| Compound | Symmetry | Case | Method | Surface energy per unit area [J m⁻²] |
|---|---|---|---|---|
| Sc2GaN3 | P-3m1, No. 164 | (10-10)-oriented surface, 8.2 Å thick layer | PET-OMat-S (machine-learned potential) | 2.5 |